{"compound": "MnFe3O5", "space_group": "Cmcm", "system": "(132) surface, ending in O (out of FeO) over Fe (out of FeO) and O, from the bulk band edges", "method": "r2SCAN+U", "E_vac − E_VBM [eV]": 4.5}
{"compound": "ZnVP2O7(110) slab", "space_group": "P21/c, No. 14", "system": "O termination above O and ZnVO5, from the bulk band edges", "method": "HSE06", "E_vac − E_VBM [eV]": 5.2}
{"compound": "VP2O7", "space_group": "P21", "system": "(001) surface, ending in O (out of PO2) over PO (out of PO2) and O, from the bulk band edges", "method": "HSE06", "E_vac − E_VBM [eV]": 10.3}
{"compound": "LiMgInMo3O12(001) slab", "space_group": "P-1, No. 2", "system": "3 O termination above In, from the bulk band edges", "method": "r2SCAN", "E_vac − E_VBM [eV]": 8.1}
{"compound": "SrMgCoF6(10-11) slab", "space_group": "P-31c, No. 163", "system": "F termination above F and Co, from the bulk band edges", "method": "r2SCAN+U", "E_vac − E_VBM [eV]": 6.3}
{"compound": "alpha-AgAlO2(01-15) slab", "system": "a half-occupied layer of Ag termination above O, from the bulk band edges", "method": "HSE06", "E_vac − E_VBM [eV]": 5.2}
{"compound": "ordered Mg0.75Zn0.25Te(210) slab", "space_group": "P-43m, No. 215", "system": "Te termination above 2 Mg, from the bulk band edges", "method": "r2SCAN+rVV10", "E_vac − E_VBM [eV]": 6.1}
{"compound": "Mg2ScCr3S8(01-12) slab", "space_group": "R-3m, No. 166", "system": "a half-occupied layer of Mg termination above 2 S, from the bulk band edges", "method": "HSE06", "E_vac − E_VBM [eV]": 6.2}
{"compound": "vacancy-ordered double perovskite Cs2TeBr6(110) slab", "system": "a half-occupied layer of Br termination above Cs2TeBr2, from the bulk band edges", "method": "HSE06", "E_vac − E_VBM [eV]": 6.7}
{"compound": "MoN2", "space_group": "P-6m2", "system": "(10-10) surface, ending in 2 N over Mo, from the bulk band edges", "method": "r2SCAN", "E_vac − E_VBM [eV]": 5.0}
{"compound": "stannite Cu2CdSnS4", "space_group": "I-42m", "system": "(102) surface, ending in 2 S over Cu2CdSn, from the bulk band edges", "method": "r2SCAN", "E_vac − E_VBM [eV]": 5.4}
{"compound": "beta-Si3N4", "space_group": "P63/m", "system": "(11-20) surface, ending in half a plane of N over Si, from the bulk band edges", "method": "r2SCAN", "E_vac − E_VBM [eV]": 6.0}
{"compound": "BaIrF6", "space_group": "R-3", "system": "(10-10) surface, ending in F over half a plane of F and F, from the bulk band edges", "method": "r2SCAN", "E_vac − E_VBM [eV]": 6.8}
{"compound": "CdAlSbSe(11-20) slab", "space_group": "R3m, No. 160", "system": "CdAlSbSe termination above CdAlSbSe, from the bulk band edges", "method": "HSE06", "E_vac − E_VBM [eV]": 5.4}
{"compound": "Ba5CaTe6", "space_group": "C2/m", "system": "(131) surface, ending in Te over Ba5CaTe4, from the bulk band edges", "method": "HSE06", "E_vac − E_VBM [eV]": 4.8}
{"compound": "ZnMnSnF6", "space_group": "P-31c", "system": "(10-10) surface, ending in Zn (out of ZnMn) over half a plane of F, half a plane of F, Mn (out of ZnMn) and Sn2F4, from the bulk band edges", "method": "r2SCAN+U", "E_vac − E_VBM [eV]": 6.2}
{"compound": "ordered BeSn0.5Ge0.5P2(001) slab", "space_group": "I-4, No. 82", "system": "a half-occupied layer of P termination above BeSn, from the bulk band edges", "method": "HSE06", "E_vac − E_VBM [eV]": 4.8}
{"compound": "MgPtAu2O4(001) slab", "space_group": "P2/m, No. 10", "system": "2 Au termination above 2 O, from the bulk band edges", "method": "r2SCAN", "E_vac − E_VBM [eV]": 5.1}
{"compound": "AgCuIn2Te4(110) slab", "space_group": "I-4, No. 82", "system": "Te termination above AgIn, from the bulk band edges", "method": "HSE06", "E_vac − E_VBM [eV]": 5.3}
{"compound": "ordered Mg0.5Zn0.5SiAs2(001) slab", "space_group": "I-4, No. 82", "system": "a half-occupied layer of As termination above MgSi, from the bulk band edges", "method": "HSE06", "E_vac − E_VBM [eV]": 5.7}
{"compound": "CsSi(P2O7)F(001) slab", "space_group": "P21, No. 4", "system": "O termination above Cs, from the bulk band edges", "method": "HSE06", "E_vac − E_VBM [eV]": 7.5}
{"compound": "C3H4KN3OS3", "space_group": "P-1", "system": "(011) surface, ending in H (out of HN) over S (out of HS), H (out of HS), N (out of HN) and C, from the bulk band edges", "method": "r2SCAN+rVV10", "E_vac − E_VBM [eV]": 5.9}
{"compound": "AlCr3VS8(12-32) slab", "space_group": "R3m, No. 160", "system": "S termination above CrS (out of Cr2S3), VS2 (out of CrVS4) and Al, from the bulk band edges", "method": "r2SCAN", "E_vac − E_VBM [eV]": 6.1}
{"compound": "Ba2TiGe2O8", "space_group": "P4bm", "system": "(110) surface, ending in half a plane of O over Ba, from the bulk band edges", "method": "r2SCAN", "E_vac − E_VBM [eV]": 6.2}